{"compound": "substitutional Ru on the Hf site in amorphous Hf41Si11N48", "system": "mean value over the sites sampled", "method": "r²SCAN", "remark": "not checked against measurements; a learned potential made the glass; some hops don't start from their lowest state; the electronic state varies in some hops; sites were chosen for an easy hop of the host's atom", "Ea(vacancy hop) − Ea(Hf self-hop), from barrier difference minus vacancy binding [eV]": -0.33}